DFT results

| Crystal | Space group | System | Functional | Remark | Result |
|---|---|---|---|---|---|
| ThHfO4 | C2/c | - | G0W0 from r2SCAN | - | offset of the lowest direct bandgap above the fundamental bandgap in one-shot GW before excitonic corrections 0.04 eV |
| HfV2O7 | Pa-3 | - | r2SCAN+U | - | computed band gap 3.08 eV |
| Na3Cd2SbO6 | C2/c | - | r²SCAN | - | D_calc 5.64 g/cm³; formation energy with respect to competing phases -34 meV per atom; cohesive energy 3.75 eV/atom |
| Ba6Ta5O18 | R-3m | - | r²SCAN | - | D_calc 8.10 g/cm³; formation energy with respect to competing phases 9 meV per atom; cohesive energy 6.84 eV/atom; electronic density of states at the Fermi level N(E_F) 0.21 per eV per atom |
| HfSi2P4 | R3m | - | r²SCAN | - | D_calc 4.05 g/cm³; formation energy with respect to competing phases 106 meV per atom; cohesive energy 4.61 eV/atom |
| RaTiO3 | Pm-3m | (310) face | r2SCAN+rVV10 | - | γ_surf 1.05 J/m2 |
| Li9Mg6AlO12 | P2/m | - | r²SCAN | - | magnetic moment per atom 0.00 Bohr magnetons per atom |
| Cu4Se3 | P6_3/m | - | r²SCAN | - | mean atomic volume 21.6 Å³/atom |
| AlSiC2 | P-3m1 | - | HSE | - | computed E_g (direct) 2.47 eV |
| TiAlSn | P4/nmm | - | r²SCAN | - | enthalpy of formation -0.31 eV/atom |
| TlPO4 | Pnma | - | r2SCAN+rVV10 | - | magnetic moment per atom 0.00 Bohr magnetons per atom |
| Ba3Mo2O6N2 | R-3m | - | DD-r2SCANH with spin-orbit coupling | - | offset of the lowest direct gap above the band gap computed with DD-r²SCANH 0.17 eV |
| CsGaS2-mC64 | - | - | HSE | - | computed E_g (direct) 3.75 eV; computed band-gap energy (incl. SOC) 3.75 eV |
| Ba2CeYTi2N6 | Cc | - | HSE | - | computed E_g (direct) 2.07 eV; computed band-gap energy (incl. SOC) 2.05 eV |
| CsB2C4N | Amm2 | - | r2SCAN+rVV10 | - | D_calc 3.08 g/cm³; formation energy with respect to competing phases -12 meV per atom; cohesive energy 6.62 eV/atom |
| TiNiAl5 | P4/mmm | - | r²SCAN | - | magnetic moment per atom 0.00 Bohr magnetons per atom |
| Ba4Sm2Cu5NbO14 | P4/mbm | (100) face | r²SCAN | 4f levels left out | IP 4.92 eV |
| LiRu | P-3m1 | - | r²SCAN | - | D_calc 5.98 g/cm³; cohesive energy 3.86 eV/atom; electronic density of states at the Fermi level N(E_F) 0.615 per eV per atom |
| rock-salt ScSb | Fm-3m | - | r2SCAN+rVV10 | - | elastic shear modulus 42 GPa; elastic modulus (E) 106 GPa |
| Ni2As2O7 | P-3 | - | r2SCAN+rVV10 | - | incompressibility 118 GPa |
| BaCaSiO4 | Pnma | - | r2SCAN+U ΔSCF, scaled to measurement | in a strongly distorted host | estimated energy of the first Ce³⁺ 4f–5d absorption band 3.39 eV |
| Mn4Rh3Pd2Cd3 | P4/mmm | - | r²SCAN | - | magnetic moment per atom 0.00 Bohr magnetons per atom |
| TaW3Si8 | P4/mmm | - | r²SCAN | - | incompressibility 223 GPa |
| Fe4Co5 | I4/mmm | (301) face | r²SCAN | - | work function φ 4.86 eV |
| CaMg4O5 | R-3m | - | r²SCAN | - | magnetic moment per atom 0.00 Bohr magnetons per atom |
| ZrAl8C7 | R-3m | - | HSE | - | computed band gap 0.42 eV |
| LaHfN2 | R-3m | - | r²SCAN | - | enthalpy of formation -1.69 eV/atom |
| TlCaAl3Si5O16 | P-1 | - | r2SCAN+rVV10 | - | enthalpy of formation -3.07 eV/atom |
| MnFe4Si3 | Im-3m | - | r²SCAN | - | incompressibility 268 GPa |
| CsZr3ON3 | Pmn2_1 | - | r²SCAN | - | D_calc 6.68 g/cm³; formation energy with respect to competing phases 104 meV per atom; cohesive energy 6.28 eV/atom; electronic density of states at the Fermi level N(E_F) 0.06 per eV per atom |
| TlCa5Co2(SeO3)8 | P2/c | - | r2SCAN+U | - | computed band-gap energy (incl. SOC) 0.44 eV |
| Mn4AlSi3N8 | P1 | - | r²SCAN | - | magnetic moment per atom 0.00 Bohr magnetons per atom |